When YLiOSe [P3m1] is calculated with LDA, the mean electron effective mass is 0.82 m_e. We ran PBEsol on CrTi₄NbN₆ (chromium titanium niobium nitride) [P3̄m1] and found that its density of states within about 0.4 eV of the Fermi level is 0.436 states/eV per atom, its spin polarisation near the Fermi level is 3.74 % and its largest spin moment on one atom is 2.029 μB. We ran PBEsol on a two-dimensional crystal of HfSnSe₂Te₂ (in-plane uniaxial ε = +2%, ⊥ shortest lattice translation) and found that its density of states within about 0.2 eV of the Fermi level is 0.260 states/eV per atom, its energy relative to the unstrained cell is 3.018 meV/atom and its uniaxial stress, positive in tension is 0.962 N/m. When SiGe [Imm2] is calculated with MACE-MPA-0 (machine-learned potential), the elastic Debye temperature is 404.4 K. We ran PBEsol on LiNbO3-type InFeO₃ [R3c] (+2% (112̄0) biaxial strain, out-of-plane dimension fixed) (remark: not the ground state; doubtful) and found that its energy relative to the unstrained cell is 7.195 meV/atom and its mean in-plane stress, positive in tension is 4.174 GPa. We ran PBE on Dy₂Ti₃Ni₇ intermetallic [P3̄m1] and found that its formation energy is -0.3 eV/atom. When orthorhombic perovskite CdSnO₃ is calculated with SevenNet-l3i5 (machine-learned potential), the formation energy is -1.4 eV/atom. We ran PBE on Ba₂SrTi₃O₉ (barium strontium titanium oxide) [P4mm] and found that its formation energy is -3.1 eV/atom.